Simulation summary

## calcium borohydride borate (Cmc2_1, #36)
r2SCAN results
average Ca Bader charge: 1.63 e
average H Bader charge: -0.66 e
average B Bader charge: 1.95 e
average O Bader charge: -1.60 e

## MnSc3 (Cmcm, #63)
r2SCAN results
volume: 22.2 Å3/atom

## La6Ge2PSe3 (C2/m, #12)
r2SCAN+rVV10 results
La–Ge nearest-neighbor distance: 3.00 Å
La–P nearest-neighbor distance: 3.01 Å
La–Se nearest-neighbor distance: 3.11 Å

## SmLiGe2 (Pnma, #62)
r2SCAN results
wavelength of the dip in R(λ): 690 nm
dip reflectance: 44 %

## GaZnZrMg (Pmmm, #47)
r2SCAN results
average volume of magnesium atoms by Bader partitioning: 6.2 Å³
average volume of zirconium atoms by Bader partitioning: 17.4 Å³
average volume of zinc atoms by Bader partitioning: 22.4 Å³
average volume of gallium atoms by Bader partitioning: 24.9 Å³

## thermessaite (K2AlSO4F3)
r2SCAN shifted to the HSE06 gap results
absorption threshold for vertical transitions at α = 1 μm⁻¹: 9.32 eV
calculated blueshift of the absorption onset from the bandgap: 1.35 eV
absorption threshold for vertical transitions at α = 10 μm⁻¹: 9.99 eV
coefficient of direct absorption for 589 nm light: 0.00 per μm
η_max of an ideal 0.5 μm thick solar cell (direct transitions only): 0.0 %

## WCuCa2O6 (P2_1/c, #14)
r2SCAN results
remark: elastically unstable
elastic modulus c46: 10.3 GPa

## Nb2HfC2 (Immm, #71)
r2SCAN results
mean imaginary dielectric constant ε₂ due to interband transitions at wavelengths of 800 to 2500 nm: 23

## InScZnO4 (Imma, #74)
r2SCAN results
Pugh ratio (K/G): 2.32
longitudinal speed of sound: 6.72 km s⁻¹
shear-wave speed c_s: 3.52 km s⁻¹
mean sound speed: 3.94 km s⁻¹
Debye temperature: 508 K
κ_L,min: 1.4 W/m-K

## NpKRb2F6 (P2_1/c, #14)
r2SCAN results
ΔE_hull: 46 meV atom⁻¹
cohesive energy E_c: 4.60 eV/atom
density ρ: 4.44 g/cm³
SOC-corrected formation energy: -3.370 eV/atom

## CuAg3F6 (P2_1/c, #14)
r2SCAN results
E_f: -1.45 eV/atom

## Zn3La5 (I4/mcm, #140)
r2SCAN results
first-neighbor distance r(La–La): 2.95 Å
first-neighbor distance r(Zn–Zn): 2.95 Å
La–Zn nearest-neighbor distance: 3.19 Å

## Pt2FeO6 (P-31m, #162)
r2SCAN results
shear elastic modulus: 79.5 GPa
elastic modulus: 210 GPa
Poisson's ratio: 0.32
density ρ: 9.38 g/cm³
bulk modulus (K): 184 GPa
Ranganathan–Ostoja-Starzewski anisotropy index: 0.76

## BiZn2Sr5 (I4/mcm, #140)
r2SCAN results
magnetic moment at the Bi site: 0.03 μB

## Zn5Ni5Y2 (Pmmm, #47)
r2SCAN results
interband imaginary permittivity ε″ at 3 eV: 13
interband imaginary permittivity ε″ at 5 eV: 5.6

## Zn4Mg7Ca3 (C2/m, #12)
r2SCAN results
E_f: -0.15 eV/atom

## InK3C12O12F18 (P-3, #147)
r2SCAN shifted to the HSE06 gap results
absorption threshold for vertical transitions at α = 1 μm⁻¹: 6.91 eV
calculated blueshift of the absorption onset from the bandgap: 0.04 eV
absorption threshold for vertical transitions at α = 10 μm⁻¹: 7.52 eV
coefficient of direct absorption for 589 nm light: 0.00 per μm
η_max of an ideal 0.5 μm thick solar cell (direct transitions only): 0.0 %

## Zn2AsAt (I-42d, #122)
r2SCAN+rVV10 results
number of electrons in occupied 6p states per At atom: 5.5
occupied At 6p band center relative to the valence band maximum: -2.75 eV

## InMg2Sc3 (P4/mmm, #123)
r2SCAN results
E_f: -0.23 eV/atom

## Al9Au4Y11 (Cmmm, #65)
r2SCAN results
ħω_p: 2.71 eV
√⟨v_F²⟩: 3.46 ×10⁵ m/s
product of electrical resistivity ρ and carrier mean free path λ: 26.0 ×10⁻¹⁶ Ω m²
lowest free-carrier plasma energy: 1.78 eV
maximum Drude plasma frequency: 3.94 eV
resistivity–mean free path product along the best axis: 13.1 ×10⁻¹⁶ Ω m²

## PdY4Si3 (Pmm2, #25)
r2SCAN results
number of electrons in occupied 4d states per Y atom: 2.1
occupied Y 4d band center relative to the Fermi level: -2.01 eV
number of electrons in occupied 4d states per Pd atom: 9.2
occupied Pd 4d band center relative to the Fermi level: -3.55 eV
number of electrons in occupied 3p states per Si atom: 3.0
occupied Si 3p band center relative to the Fermi level: -2.77 eV

## Au4AgPt (Cmmm, #65)
r2SCAN results
colour parameter L*: 82
a*: 1
b*: 5
chroma C*: 5

## Pt3Ir (R-3m, #166)
r2SCAN results
bulk modulus B: 296 GPa

## PdFe2Br8 (C2/m, #12)
HSE06 results
calculated electronic band gap: 2.40 eV